Calculated properties

At the r2SCAN molecular dynamics level, the recoil ejection of SiF from the surface of Si(100)-(2×1), with one OH and one H on each dimer, and every OH on the same side of the row, then modified (OH replaced by F: 0.8 per nm²) (kick along the outward normal to the group SiF as a whole, which has 3 Si-Si bonds to the surface and whose Si lies 2.11 Å below the highest atom, 1.18 nm² cell at 0 K, one trajectory after a recoil of 8.701 eV) shows a greatest force pulling the SiF back of 4.55 eV/Å, a rise of the SiF at the greatest force of 1.20 Å, an angle of its flight from the normal (as the SiF comes clear) of 45 degrees, a kinetic energy of its lateral motion (as the SiF comes clear) of 0.57 eV, a kinetic energy of its rotation and vibration (as the SiF comes clear) of 0.04 eV and a kinetic energy of the slab (as the SiF comes clear) of 0.60 eV.